1. tetragonal PbTiO3 [P4mm], Ir on the Ti site (IrTi): r2SCAN meta-GGA shortest Ir–O separation, defect charge +2 1.83 Å, Ir off-site displacement, q = +2 0.35 Å, shortest Ir–O separation, defect charge +1 1.81 Å, Ir off-site displacement, q = +1 0.33 Å, shortest Ir–O separation, defect charge 0 1.91 Å, Ir off-site displacement, q = 0 0.33 Å